Computed values

Task: estimate the optB88-vdW//rev-vdW-DF2 result for the reaction Ru(tmm)(CO)3(g) + 1/4 chd(g) → Ru(s) + 2/3 C6H6(g) + CH3CCH(g) + 3/2 CO2(g) (chd: 1,3-cyclohexadiene, tmm: trimethylenemethane) (remark: this method missed its lab check, putting depositions too far uphill).
Answer: ZPE-uncorrected reaction energy (electronic energies only) 0.20 eV, reaction free energy at 200 °C with each gas at 1 bar -1.07 eV, reaction free energy at 300 °C with each gas at 1 bar -1.32 eV and reaction free energy at 400 °C with each gas at 1 bar -1.57 eV

Q: What does rev-vdW-DF2 give for the Mo deposition reaction MoOCl₄(g) + 4/3 NH₃(g) → Mo(s) + 2/3 N₂(g) + 1/2 O₂(g) + 4 HCl(g) (remark: this method missed its lab check, putting depositions too far uphill)?
A: The ZPE-uncorrected reaction energy (electronic energies only) is 4.34 eV, the reaction free energy at 200 °C with each gas at 1 bar is 2.13 eV, the reaction free energy at 300 °C with each gas at 1 bar is 1.75 eV and the reaction free energy at 400 °C with each gas at 1 bar is 1.38 eV.